Calculations on a Zn_Pd center (next to 4 Pd and 8 Pt) in Pd3Pt4Ir (C2/m) (1 in 12) with HSE06 hybrid DFT (remark: doubtful: it includes the strain energy of another functional's geometry) yield a substitution energy of -1.74 eV.
With GAM, we obtain for Zn substituting for Ge in V5B2Ge (Fmmm) (1 in 4) a substitution energy of 2.71 eV.
Calculations on a Zr_Nb center (site 3 of 6) in Nb3S5 (P1) (1 in 12) with HSE06 hybrid DFT yield a substitution energy of -0.62 eV.
Calculations on a Mo_Fe center in FeMn (P-6m2) (1 in 18) with HSE06 hybrid DFT yield a substitution energy of -1.08 eV.
Calculations on a B_O center (5-fold site) in Ir3Ca5O12 (P-62m) (1 in 24) with HSE06 hybrid DFT yield a substitution energy of 5.83 eV.
Calculations on a Ni_Co center in Pb3CoZr5 (P6_3/mcm) (1 in 4) with r2SCAN meta-GGA (remark: doubtful: a missing or small moment may come from starting with too little spin, or none) yield a substitution energy of -0.37 eV.
With r2SCAN meta-GGA, we obtain for Zn substituting for Al in Ti5Al2C3 (R-3m) (1 in 8) a substitution energy of 0.73 eV.
Calculations on Mn substituting for Rh in KRhTe2 (R-3m) (1 in 7) with HSE06 hybrid DFT yield a substitution energy of 0.60 eV.